Computed values

According to r²SCAN+rVV10, KHg$_{2}$AuCl$_{8}$ in P-1 has a ΔE$_{hull}$ of 48 meV per atom, a cohesive energy E$_{c}$ of 2.35 eV/atom, a density ρ of 4.56 g/cm3 and a ΔH$_{f}$ (incl. SOC) of -0.960 eV/atom.
According to r²SCAN+U, Ca$_{4}$Mn$_{3}$AlO$_{10}$ in Pm has a magnetization of 0.22 T.